Calculated properties

compound	symmetry	case	theory	remark	result
diamond cubic Si	Fd-3m	substitutional Sb complexed with substitutional Te, net spin moment: 0 μB for charge +1, 1 μB for charge 0	HSE06	it has rearranged away from the named sites; depends on the cell's size; such values missed their lab check	FWHM at 0 K of the luminescence from hole capture by a centre of charge 0 0.07 eV
clean m-HfO2(-111)	-	N atom (bonded to 3 Si, and to Hf of the surface) of intact adsorbed trisilylamine, θ = 0.76 nm⁻²	r2SCAN+rVV10	at best metastable, as a reacted form is lower	d_min(N–Si) 1.77 angstrom; max. N-Si bond distance 1.88 angstrom; N–Hf(surf) bond length 2.43 angstrom; height relative to the topmost heavy atom of the surface before adsorption 1.0 angstrom
Cl loss from SiCl4* to form SiCl3* and Cl* on the Si-terminated (112) facet of tetragonal-phase MoSi2 already carrying 16.9 Si adatoms per nm²	-	slab cell with a surface area of 1.24 nm²	rev-vdW-DF2	this method missed its lab check on clean surfaces' barriers; the layer has a lower arrangement that the search missed; the surface itself rearranges; counts from the reactant's rearranged layer; DFT didn't follow the whole path	saddle-point energy with respect to the gaseous reactant -0.07 eV; difference in gas-referenced transition-state energy between the covered and clean surfaces (covered − clean) -0.48 eV
amorphous phase of In-Ga-Zn-O with 3:1:2 cation stoichiometry	-	O atom (bonded to 2 Ga and 1 Zn; 3.29 Å from the defect) at an O vacancy with one H 2.8 Å away (charge -1; as H on metal; the missing O was bonded to 1 In, 1 Ga and 2 Zn; the metals nearest to the vacant site are Ga at 1.5 Å, In at 1.8 Å, Zn at 2.7 Å, Zn at 2.9 Å and Zn at 3.0 Å)	r2SCAN	such values missed their lab check; a learned potential made the glass; it may ionize in a larger cell; metals trap two of the electrons, and in HSE06 such forms are almost never as stable as charge +1	¹⁷O NMR quadrupolar coupling parameter C_Q 5.31 MHz; η_Q 0.37